| crystal | space group | system | theory | remark | result |
|---|---|---|---|---|---|
| amorphous InGaZnO4 (cooled at 270 K/ps) | - | O atom (bonded to 3 In; to 3 In and 1 Zn without the defect; 3.34 Å from the defect) at interstitial H (charge +1; as a hydroxyl; nearest metals Ga at 2.5 Å, In at 2.7 Å, Zn at 3.0 Å, In at 3.2 Å and Ga at 3.6 Å) | r2SCAN meta-GGA | such values missed their lab check; a learned potential made the glass | electric quadrupole coupling constant C_Q of the O-17 nucleus 3.25 MHz; quadrupolar asymmetry parameter η_Q 0.63 |
| clean CoSi2(111) surface with Si–Co–Si trilayer termination | - | surface Co atom (bonded to 7 Si, and to S of the adsorbate; 0.5 Å below the adsorbate-free surface's top heavy atom) beside reacted H2S (split into SH (on Co and Si) and H (on Co)), at a coverage of 0.91/nm² | RPBE ΔSCF on r2SCAN+rVV10 geometries | its lab check passed, but had no case like this; other products may be lower | E_B(Co 2p3/2) − E_B(substrate Co 2p3/2) -0.18 eV |
| zinc blende GaN doped with 16.7% Y on the cation sites | - | stress-free, Ga40Y8N48 SQS supercell, one configuration | DFT-LDA | not checked against measurements | energy relative to the wurtzite phase 43.2 meV per formula unit |
| CH2CH(ads) → C2H2(ads) + H(ads) on Ni-terminated δ-Ni2Si(100) (axes b < a < c) | - | - | optB88-vdW//rev-vdW-DF2 | the same calculation in rev-vdW-DF2 missed its lab check | barrier height from the adsorbed reactant to the transition state 1.14 eV |
| bare NiAl(110) following fluorine adsorption, 26.0 × 10¹⁴ cm⁻² F added | - | reaction 1/2 F2(g) → F(surface), 0.92 nm^2 surface supercell | RPBE//r2SCAN+rVV10 | r2SCAN+rVV10 missed its lab check; a rebuilt layer, which a real surface needn't reach | average ΔE of reaction over the coverage range from zero to the present coverage -3.87 eV; interval-averaged reaction energy (coverage from 17.3/nm² to the current coverage) -3.87 eV |
| α-alumina | R-3c | (V_Al–Si_Al) defect complex, minimum-energy configuration at every charge state | r2SCAN meta-GGA | not checked against measurements | relaxation volume in charge state -1 with the Fermi level at the valence band maximum -0.7 Å3; relaxation volume in charge state -1 with the Fermi level at the conduction band minimum -8.7 Å3 |
| the aqueous equilibrium [Ga(H2O)6]³⁺ + H2P2O7²⁻ ⇌ [Ga(H2P2O7)(H2O)4]⁺ + 2 H2O | - | ligand, in any protonation state: pyrophosphate | ωB97M-V/SMD//B3LYP-D4 with 12 explicit outer waters | this method missed its lab check; the method's mean absolute error on like measurements is 1.8 log units | log K for binding at 25 °C 5.3; standard free energy of reaction (ΔG°_r, 25 °C) -30.2 kJ/mol |
| hydroxylated m-ZrO2(-111) slab with 4.5 bridge-bonded OH per nm² of surface | - | O atom (in C6H18N3O3Zr; bonded to H and O; accepting an H bond from O, donating an H bond to O) of the adsorbed product of the step O-Zr(NMe2)3* + O3 → O-Zr(NMe2)2(NMeCH2-OOOH)* (earlier: Zr(NMe2)4 binds at O-H and loses NMe2 as HNMe2), at a coverage of 0.75/nm² | r2SCAN ΔSCF on r2SCAN+rVV10 geometries | its lab check passed, but had no case like this; the product may have lower forms; less sure, as electrons probably drifted into a level that the hole pulls down | O 1s binding energy (referenced to the vacuum level of the adsorbate-free surface, calibrated to one measured line) 538.69 eV; E_B(O 1s) − E_B(substrate O 1s) 4.03 eV; core-hole screening contribution to the O 1s BE shift relative to the substrate signal 0.88 eV |
| MgO in the rock-salt structure | - | (001)-oriented film under +2% biaxial strain, space group I4/mmm, pseudocubic axes with a ≤ b, single domain, 0 K, constant strain | DFT (PBEsol) | not checked against measurements; r2SCAN+rVV10 misses the rise in permittivity seen in real (Be,Mg)O films | directionally averaged static relative permittivity ε_r 11.5; static relative permittivity along the film normal 8.55; total (electronic + ionic) dielectric constant along a 13.0; static relative permittivity along the b axis 13.0; ε_c(0) 8.55 |
| gaseous V(NEtMe)3⁻ | - | quartet, anion of: tris(ethylmethylamido)vanadium | ωB97X-D3(BJ) | - | V partial atomic charge (Hirshfeld) 0.24 e; Hirshfeld charge on each ethylmethylamido ligand -0.41 e; Hirshfeld N_α − N_β for the V atom 2.70; Hirshfeld spin population on each ethylmethylamido ligand 0.1 |
| adsorbate-free Mo(110) | - | C atom (bonded to 3 H and C, and to Mo of the surface) of intact adsorbed acetylacetone (enol), at a coverage of 0.89/nm² | r2SCAN+rVV10 | - | minimum bond distance r_min(C–H) 1.09 Å; C-H bond length (max) 1.15 Å; bonded C–C distance 1.50 Å; interatomic distance of the C-Mo bond (adsorbate to substrate) 2.55 Å; z coordinate relative to the highest non-hydrogen atom of the slab without adsorbate 2.6 Å |
| zirconium trialuminide | Pm-3m | 0.2 atomic percent excess aluminum | PBEsol + transition-state theory with r2SCAN vibrations | the same calculation in r2SCAN missed its lab check on diffusion in compounds; a lower path may exist | activation energy for net-transport (not tracer) diffusion of Al at 300 °C 1.90 eV; lg D of Al at 100 °C, mass-transport diffusivity rather than tracer diffusivity, D in cm² s⁻¹ -27.1; lg D of Al at 300 °C, mass-transport diffusivity rather than tracer diffusivity, D in cm² s⁻¹ -18.1; lg D of Al at 400 °C, mass-transport diffusivity rather than tracer diffusivity, D in cm² s⁻¹ -15.7 |
| clean tungsten (110) surface | - | reaction OctPO3H2 → C8H18O3P* + H* (by C-H scission; OctPO3H2 = octylphosphonic acid), 1.48 nm² surface unit cell, gas-phase pressure of 10 Pa | transition-state theory on r2SCAN+rVV10 | this method missed its lab check on sticking probabilities; crowded by its periodic images; with estimated vibrations | log10 of the prefactor of the reaction from the adsorbed state in s⁻¹ at 250 °C 13.3; log10 of the rate constant from the adsorbed state in s⁻¹ at 250 °C 6.4 |
| reaction 6 AlH3(N(CH3)3)(g) + RhF6(g) → Rh(s) + 6 AlF(g) + 6 N(CH3)3(g) + 9 H2(g) | - | - | rev-vdW-DF2 | this method missed its lab check, putting depositions too far uphill | electronic energy change of the reaction, ΔE -6.85 eV; free energy of reaction, ΔG_r, at 200 °C and a partial pressure of 1 bar for each gas -16.42 eV; free energy of reaction, ΔG_r, at 300 °C and a partial pressure of 1 bar for each gas -18.28 eV; free energy of reaction, ΔG_r, at 400 °C and a partial pressure of 1 bar for each gas -20.14 eV |
| gas-phase dissociative electron attachment e⁻ + CuCp(N2) → Cu(N2) + Cp⁻ | - | - | PBE0-D3(BJ)//ωB97X-D3(BJ) | not checked against measurements; a ligand is only loosely held, with no true bond | thermodynamic energy threshold E_thr at 0 K 1.57 eV |
| the Σ5 (210)[001] symmetric tilt grain boundary in bcc Ta | - | - | r2SCAN meta-GGA | this method missed its lab check; may include another fault beside the boundary; may depend on the cell's size | specific grain boundary energy 1.432 J m⁻²; interfacial excess volume per unit area 0.26 Å |
| strontium-doped Hf0.5Zr0.5O2 in the polar Pca2_1 phase, Sr on 3.12% of cation sites with compensating V_O on 1.56% of O sites | - | ε_biax = -1%, (001) film, one Zr16Hf15SrO63 SQS, monodomain, axes: 1 long, 3 along P (P = 0 in fluorite) | DFT-LDA | not checked against measurements | piezoelectric coefficient e33 -1.38 C m⁻²; piezoelectric coefficient e31 -0.74 C m⁻²; piezoelectric coefficient e32 -1.66 C m⁻²; piezoelectric coefficient e15 -0.05 C m⁻²; piezoelectric coefficient e24 0.74 C m⁻² |
| an O vacancy near the interface of orthorhombic Hf0.5Zr0.5O2(100) on amorphous SiO2 | - | 5.7 Å into the amorphous SiO2 from interface 1, at a site bonded to 2 Si | HSE06 hybrid DFT | one site in one model; includes a wider rearrangement of the stack; not converged with the cell's size; this method missed its lab check; includes rebonding | configuration-coordinate difference ΔQ between the +2 and 0 charge states 21.4 amu^½ Å |
| bare, unpassivated (001) surface of the monoclinic polymorph of HfO2 | - | surface O atom (bonded to H and 2 Hf; 0.2 Å above the adsorbate-free surface's top heavy atom) beside reacted H2O (split into OH (on Hf) and H (on O)), at a coverage of 0.95/nm² | HSE06 ΔSCF on r2SCAN+rVV10 geometries | its lab check passed, but had no case like this; the surface is metastable, as it has a lower form; other products may be lower | O 1s binding energy (referenced to the vacuum level of the adsorbate-free surface, calibrated to one measured line) 537.74 eV; E_B(O 1s) − E_B(substrate O 1s) 1.70 eV |
| Lu-doped wurtzite AlN with Lu on 8.33% of cation sites | - | (0001)-oriented film at -3% epitaxial strain, biaxial, one Al44Lu4N48 special quasirandom structure, uniform switching through the hexagonal layered (h-BN-type) phase | r2SCAN+rVV10 | this method missed its lab check; real films switch at far lower fields | forward-switching intrinsic E_c, from the steepest gradient of the energy–polarization path 51.2 MV/cm; backward intrinsic coercive field (maximum-slope estimate from the switching path) 51.1 MV/cm |
| B20 CoSi(001) / about 10 Å of melt-quenched TaN / B20 CoSi(001) junction | - | min. energy over 3 small samples, stack read from bottom to top, orientation relationship: close-packed rows parallel | r2SCAN + Landauer transport | this method missed its lab check on sharp joins of pure metals; a learned potential made the glass; sensitive to the cell, as the crystal has few channels | resistance–area product (RA) 56.1 fΩ m²; mean electron reflection probability 78.7 %; Landauer conductance per unit area 0.01403 ×10¹⁵ S/m² |
| adsorbate-free Ir(111) | - | C atom (bonded to O and 2 C) of intact adsorbed acetone, at a coverage of 0.98/nm² | r2SCAN ΔSCF on r2SCAN+rVV10 geometries | not checked against measurements | core-level C 1s binding-energy shift (relative to C bonded to O and 2 C in gaseous acetone, after adding the adsorbate-free surface's work function) -2.17 eV; initial-state part of the C 1s shift (relative to C bonded to O and 2 C in gaseous acetone, after adding the adsorbate-free surface's work function) 2.22 eV; final-state (screening) part of the C 1s shift (relative to C bonded to O and 2 C in gaseous acetone, after adding the adsorbate-free surface's work function) -4.39 eV |
| OH-terminated amorphous SiO2 (4.1 OH nm⁻²) | - | band of the antisymmetric C-H stretch of CH3 bonded to N (the higher in wavenumber of 2 such; one mode per cell) at the reacting site before the step O-H* + O-SiMe2(NMe2)* → (O)2SiMe2* + HNMe2 (earlier: SiMe2(NMe2)2 binds at O-H and loses NMe2 as HNMe2), supercell cross-section 1.5 nm² | r2SCAN+rVV10 | one small patch, and a learned potential made the glass | ⟨d⟩ of the stretching bonds 1.090 Å; bond-projected interatomic force constant in Cartesian coordinates 30.5 eV/Å² |
| silicon | Fd-3m | ordered alloy with Sb substituting for 1 of 16 Si atoms, cell formula Si15Sb, SG F-43m, charge 0, shear plane (111), shear direction [11-2], other σ_ij = 0 | r2SCAN meta-GGA | not checked against measurements; another distortion may set in much earlier; earlier instabilities weren't tested | theoretical strength in shear τ_th (first local maximum of the Cauchy stress) 8.19 GPa; engineering shear strain γ at the ideal shear strength 44.2 %; relative change in theoretical shear strength compared with the undoped material -13.4 % |